| Crystal | Space group | System | Theory | Remark | Result |
|---|---|---|---|---|---|
| N on O's site with added F near the interface of amorphous SiO2 on amorphous InGaZnO4 | - | 6.5 Å into the amorphous InGaZnO4 from interface 1 | TASK | one site in one model; one charge is only metastable; the glass itself may hold the carrier; includes a wider rearrangement of the stack; an unsure charge correction; the same calculation in HSE06 missed its lab check | transition level above valence band of amorphous InGaZnO4 (+6/+4) -0.95 eV |
| Si dangling bond (backed by two Si and one Ge) with added SH near the interface of HfO2/SiO2 on Si0.75Ge0.25(001) strained to Si | - | 0.5 Å into the Si0.75Ge0.25 from interface 1, the upper (001) face of Si0.75Ge0.25 against SiO2 | HISS | one site in one model; shallow levels aren't counted; a lower structure may be missing; its depth differs with its charge | stable charge across the gap of Si0.75Ge0.25 0.00 e |
| amorphous In-Zn-O with In:Zn = 1:1 | - | O atom (bonded to 2 In and 2 Zn; 3.60 Å from the defect) at an O vacancy (charge 0; the missing O was bonded to 1 In and 2 Zn; nearest metals Zn at 1.7 Å, In at 1.8 Å, Zn at 2.3 Å, Zn at 3.4 Å and Zn at 3.5 Å) | r²SCAN | not checked against measurements; a learned potential made the glass; the structure isn't a minimum in HSE06; with the core hole its sign may differ | initial-state O 1s binding-energy shift (relative to its element's mean in the defect-free film) 0.60 eV; initial-state O 1s binding-energy shift (relative to the same atom without the defect) 0.20 eV |
| amorphous In-Ga oxide (In:Ga = 1:5) | - | Ga atom (bonded to 4 O; 2.82 Å from the defect) at interstitial H (charge -1; as a hydroxyl; nearest metals Ga at 2.3 Å, Ga at 2.8 Å, Ga at 2.8 Å, Ga at 2.8 Å and Ga at 3.2 Å) | r²SCAN | not checked against measurements; a learned potential made the glass; the structure isn't a minimum in HSE06; metals trap two of the electrons, and in HSE06 such forms are almost never as stable as charge +1; without the cell's charged background, about 0.2 eV higher per unit of positive charge; with the core hole its sign may differ | initial-state Ga 1s binding-energy shift (relative to its element's mean in the defect-free film) -0.21 eV; initial-state Ga 1s binding-energy shift (relative to the same atom without the defect) -0.07 eV |
| HfCp(NMe2)3 adsorbed on bare In0.5Ga0.5As(110) | - | coverage 0.51 per nm², intact | ωB97M-V//r2SCAN+rVV10 | the same calculation in r2SCAN+rVV10 missed its lab check; the alloy is an ordered stand-in | adsorption energy (negative if bound) -1.63 eV |
| the reaction SiF2CH3* → SiFCH3* + F* on Pt(111) | - | - | harmonic transition-state theory on rev-vdW-DF2 | this method missed its lab check on barriers | log10 of the forward rate constant in s⁻¹ (200 °C) -4.2; log10 of the forward rate constant in s⁻¹ (300 °C) -1.2; log10 of the forward rate constant in s⁻¹ (400 °C) 0.9; log10 of the backward rate constant in s⁻¹ (300 °C, per site at unit coverages) 11.3 |
| single Na atom adsorbed on 4H-SiC(0001) whose top-layer Si atoms each carry one H | - | - | r2SCAN+rVV10 | this method missed its lab check on metal adatoms; may depend on the cell and k-mesh | adsorption energy from the free atom (negative if bound) -0.244 eV |
| β-Si₃N₄(0001) (6.0 NH₂ nm⁻², 6.0 NH nm⁻²) covered with 0.7 nm⁻² of adsorbed HF | - | 1.50 nm² cell | HSE06//r2SCAN+rVV10 | - | highest occupied level of the slab's upper half (relative to vacuum) -5.25 eV; lowest unoccupied level of the slab's upper half (relative to vacuum) -0.72 eV |
| Ir(EtCp)(cod) adsorbed on Ir(211) precovered with 7.7 NH per nm² | - | 1.82 nm² cell, cod: 1,5-cyclooctadiene | optB88-vdW//rev-vdW-DF2 | the same calculation in rev-vdW-DF2 missed its lab check on clean surfaces; an adsorbed state may be short-lived | adsorption energy (negative if bound) -1.33 eV |
| (001)-oriented polar orthorhombic Hf₀.₅Zr₀.₅O₂ (space group Pca2_1) between short-circuited (110)-oriented palladium electrodes | - | 8 cation planes thick, ordered alloy, fcc Pd strained to fit the film, abrupt single-domain model, polarization counted from cubic fluorite, at the interface that the polarization points toward | r2SCAN+rVV10 | not checked against measurements; an electrode reconstructed | areal density of contacts from the film's O to the electrode's Pd 6.3 per nm²; shortest length of contacts from the film's O to the electrode's Pd 2.15 Å; mean length of contacts from the film's O to the electrode's Pd 2.20 Å; areal density of contacts from the film's Zr to the electrode's Pd 15.1 per nm²; shortest length of contacts from the film's Zr to the electrode's Pd 2.55 Å; mean length of contacts from the film's Zr to the electrode's Pd 3.25 Å |
| wurtzite GaN | P63mc | In on Ga's site next to interstitial Ga, in its lowest form at each charge | DD-r2SCAN | not checked against measurements | transition level above valence band (+3/+1) 2.32 eV; pressure coefficient of the transition level's height above the valence band (+3/+1) 15 meV/GPa; pressure coefficient of the transition level's depth below the conduction band (+3/+1) 23 meV/GPa |
| Hf on Si's site near the interface of HfO2 on Si(001) | - | 8.1 Å into the Si from interface 2, the lower (001) face of Si against HfO2, at a site bonded to 4 Si | HSE | one site in one model; shallow levels aren't counted | stable charge across the gap of Si 0.00 e |